compound, system, method, remark, result
amorphous In-Ga-Zn oxide (In:Ga:Zn = 1:1:2), "O atom (of a hydroxyl; neighbours Zn at 1.90 Å (which has 4 O), Zn at 2.06 Å (4 O), In at 2.32 Å (6 O); H at 1.008 Å; 1.01 Å from the defect) at interstitial H (charge +1; as a hydroxyl; nearest metals Zn at 2.4 Å, Zn at 2.6 Å, Zn at 2.8 Å, Ga at 2.9 Å and In at 3.0 Å), 1 eV broadening, energy scale calibrated to ZnO's measured peak", r2SCAN with a full core hole, such values missed their lab check; a learned potential made the glass; includes a lasting rearrangement of the glass, onset of the O K-edge absorption (where the cross-section reaches 0.25 Mb) 533.76 eV; centroid of the O K-edge absorption (over 528 to 548 eV) 539.67 eV; peak energy of the O K-edge absorption (1st of 4 peaks) 535.2 eV; peak energy of the O K-edge absorption (2nd of 4 peaks) 539.6 eV; peak energy of the O K-edge absorption (3rd of 4 peaks) 541.8 eV; peak energy of the O K-edge absorption (4th of 4 peaks) 545.1 eV
amorphous InGaZnO4 (cooled at 270 K/ps), "O atom (neighbours Zn at 1.87 Å (which has 3 O), Ga at 1.94 Å (5 O), In at 2.18 Å (6 O), Ga at 2.20 Å (5 O); 2.79 Å from the defect) at an O vacancy (charge +2; the missing O was bonded to 1 Ga and 2 Zn; nearest metals Zn at 2.2 Å, Zn at 2.4 Å, Ga at 2.5 Å, Ga at 2.7 Å and Ga at 2.7 Å), 1 eV broadening, energy scale calibrated to ZnO's measured peak", r2SCAN with a full core hole, such values missed their lab check; a learned potential made the glass; includes a lasting rearrangement of the glass, onset of the O K-edge absorption (where the cross-section reaches 0.25 Mb) 532.28 eV; centroid of the O K-edge absorption (over 528 to 548 eV) 538.44 eV; peak energy of the O K-edge absorption (1st of 2 peaks) 534.9 eV; peak energy of the O K-edge absorption (2nd of 2 peaks) 542.0 eV
amorphous indium gallium zinc oxide with an atomic ratio of In:Ga:Zn = 3:1:1, "mean spectrum of 8 random O atoms, defect-free, melt-quenched sample 5, broadened by 1 eV, energy scale aligned to the experimental peak of ZnO", r2SCAN with a full core hole, such values missed their lab check; a learned potential made the glass, onset of the O K-edge absorption (where the cross-section reaches 0.25 Mb) 531.68 eV; centroid of the O K-edge absorption (over 528 to 548 eV) 538.34 eV; peak energy of the O K-edge absorption (1st of 2 peaks) 534.2 eV; peak energy of the O K-edge absorption (2nd of 2 peaks) 537.8 eV
amorphous indium gallium zinc oxide with an atomic ratio of In:Ga:Zn = 2:1:3, "O atom (neighbours Zn at 1.93 Å (which has 3 O), Zn at 1.99 Å (4 O), Zn at 2.03 Å (4 O), Zn at 2.04 Å (4 O)), defect-free, melt-quenched sample 7, broadened by 1 eV, energy scale aligned to the experimental peak of ZnO", r2SCAN with a full core hole, such values missed their lab check; a learned potential made the glass, onset of the O K-edge absorption (where the cross-section reaches 0.25 Mb) 532.20 eV; centroid of the O K-edge absorption (over 528 to 548 eV) 538.23 eV; peak energy of the O K-edge absorption (1st of 3 peaks) 535.0 eV; peak energy of the O K-edge absorption (2nd of 3 peaks) 537.4 eV; peak energy of the O K-edge absorption (3rd of 3 peaks) 541.7 eV
amorphous Ga-Zn-O with Ga:Zn = 1:2, "O atom (neighbours Ga at 1.87 Å (which has 4 O), Zn at 1.89 Å (4 O), Zn at 2.02 Å (4 O)), defect-free cell from quench 4, reconstructed into a lower-energy geometry, 1 eV spectral smearing, energy scale anchored to the experimental peak of ZnO", r2SCAN with half a core hole, such values missed their lab check; a learned potential made the glass, onset of the O K-edge absorption (where the cross-section reaches 0.25 Mb) 531.91 eV; centroid of the O K-edge absorption (over 528 to 548 eV) 538.69 eV; peak energy of the O K-edge absorption (1st of 4 peaks) 534.4 eV; peak energy of the O K-edge absorption (2nd of 4 peaks) 536.6 eV; peak energy of the O K-edge absorption (3rd of 4 peaks) 539.8 eV; peak energy of the O K-edge absorption (4th of 4 peaks) 543.4 eV
amorphous In-Ga-O with In:Ga = 1:5, "O atom (neighbours Ga at 1.82 Å (which has 5 O), Ga at 1.89 Å (5 O), Ga at 1.92 Å (5 O)), defect-free, melt-quenched sample 7, broadened by 1 eV, energy scale aligned to the experimental peak of ZnO", r2SCAN with half a core hole, such values missed their lab check; a learned potential made the glass, onset of the O K-edge absorption (where the cross-section reaches 0.25 Mb) 532.59 eV; centroid of the O K-edge absorption (over 528 to 548 eV) 540.20 eV; peak energy of the O K-edge absorption (1st of 3 peaks) 534.6 eV; peak energy of the O K-edge absorption (2nd of 3 peaks) 538.7 eV; peak energy of the O K-edge absorption (3rd of 3 peaks) 541.8 eV
amorphous Ga-Zn-O with Ga:Zn = 1:1, "O atom (neighbours Ga at 1.75 Å (which has 3 O), Zn at 1.89 Å (4 O), Zn at 1.91 Å (4 O); 3.47 Å from the defect) at an O vacancy (charge +2; the missing O was bonded to 2 Ga and 1 Zn; nearest metals Zn at 2.0 Å, Ga at 2.2 Å, Ga at 2.9 Å, Zn at 3.3 Å and Ga at 3.5 Å), broadened by 1 eV, energy scale aligned to the experimental peak of ZnO", r2SCAN with half a core hole, such values missed their lab check; a learned potential made the glass, onset of the O K-edge absorption (where the cross-section reaches 0.25 Mb) 531.97 eV; centroid of the O K-edge absorption (over 528 to 548 eV) 539.08 eV; peak energy of the O K-edge absorption (1st of 4 peaks) 534.3 eV; peak energy of the O K-edge absorption (2nd of 4 peaks) 536.3 eV; peak energy of the O K-edge absorption (3rd of 4 peaks) 539.9 eV; peak energy of the O K-edge absorption (4th of 4 peaks) 543.2 eV
amorphous indium gallium zinc oxide with an atomic ratio of In:Ga:Zn = 2:2:1, "O atom (neighbours Ga at 1.82 Å (which has 4 O), Ga at 2.06 Å (5 O), Zn at 2.06 Å (4 O), In at 2.25 Å (6 O)), defect-free, melt-quenched sample 7, broadened by 1 eV, energy scale aligned to the experimental peak of ZnO", LAK with a full core hole on r2SCAN geometries, such values missed their lab check; a learned potential made the glass, onset of the O K-edge absorption (where the cross-section reaches 0.25 Mb) 532.08 eV; centroid of the O K-edge absorption (over 528 to 548 eV) 538.94 eV; peak energy of the O K-edge absorption (1st of 4 peaks) 534.7 eV; peak energy of the O K-edge absorption (2nd of 4 peaks) 538.9 eV; peak energy of the O K-edge absorption (3rd of 4 peaks) 541.6 eV; peak energy of the O K-edge absorption (4th of 4 peaks) 545.7 eV
amorphous Ga-Zn-O with Ga:Zn = 2:1, "O atom (neighbours Ga at 1.80 Å (which has 4 O), Ga at 1.87 Å (4 O), Ga at 2.07 Å (5 O)), defect-free cell from quench 5, reconstructed into a lower-energy geometry, 1 eV spectral smearing, energy scale anchored to the experimental peak of ZnO", r2SCAN with half a core hole, such values missed their lab check; a learned potential made the glass, onset of the O K-edge absorption (where the cross-section reaches 0.25 Mb) 532.42 eV; centroid of the O K-edge absorption (over 528 to 548 eV) 539.18 eV; peak energy of the O K-edge absorption (1st of 2 peaks) 536.1 eV; peak energy of the O K-edge absorption (2nd of 2 peaks) 539.2 eV
amorphous In-Ga oxide (In:Ga = 2:1), "O atom (neighbours Ga at 1.85 Å (which has 4 O), In at 2.22 Å (6 O), In at 2.33 Å (6 O), In at 2.38 Å (6 O)), defect-free, quenched sample 7, 1 eV broadening, energy scale calibrated to ZnO's measured peak", r2SCAN with half a core hole, such values missed their lab check; a learned potential made the glass, onset of the O K-edge absorption (where the cross-section reaches 0.25 Mb) 531.88 eV; centroid of the O K-edge absorption (over 528 to 548 eV) 538.26 eV; peak energy of the O K-edge absorption (1st of 2 peaks) 534.2 eV; peak energy of the O K-edge absorption (2nd of 2 peaks) 537.0 eV
amorphous In-Ga-Zn oxide (In:Ga:Zn = 1:3:2), "O atom (neighbours Ga at 1.82 Å (which has 4 O), Ga at 1.88 Å (4 O), In at 2.11 Å (5 O)), defect-free, quenched sample 6, 1 eV broadening, energy scale calibrated to ZnO's measured peak", LAK with a full core hole on r2SCAN geometries, such values missed their lab check; a learned potential made the glass, onset of the O K-edge absorption (where the cross-section reaches 0.25 Mb) 532.31 eV; centroid of the O K-edge absorption (over 528 to 548 eV) 538.84 eV; peak energy of the O K-edge absorption (1st of 4 peaks) 534.3 eV; peak energy of the O K-edge absorption (2nd of 4 peaks) 537.7 eV; peak energy of the O K-edge absorption (3rd of 4 peaks) 540.7 eV; peak energy of the O K-edge absorption (4th of 4 peaks) 546.5 eV
amorphous In-Zn-O with In:Zn = 2:1, hydroxyl's O at interstitial H (charge +1), r2SCAN with half a core hole, such values missed their lab check; a learned potential made the glass; some sites aren't minima in HSE06; some sites include a lasting rearrangement of the glass, "onset of the O K-edge absorption (where the cross-section reaches 0.25 Mb, with 1 eV broadening, calibrated to ZnO's measured peak, mean over 32 sites) 533.28 eV; onset of the O K-edge absorption (where the cross-section reaches 0.25 Mb, with 1 eV broadening, calibrated to ZnO's measured peak, lowest of 32 sites) 532.27 eV; onset of the O K-edge absorption (where the cross-section reaches 0.25 Mb, with 1 eV broadening, calibrated to ZnO's measured peak, highest of 32 sites) 534.12 eV; scatter (1σ) of the onset of the O K-edge absorption (over 32 sites) 0.41 eV; onset of the O K-edge absorption (where the cross-section reaches 0.25 Mb, with 1 eV broadening, calibrated to ZnO's measured peak, mean over the 5 sites where it's bonded to 2 In) 532.81 eV; onset of the O K-edge absorption (where the cross-section reaches 0.25 Mb, with 1 eV broadening, calibrated to ZnO's measured peak, mean over the 10 sites where it's bonded to 2 In and 1 Zn) 533.35 eV"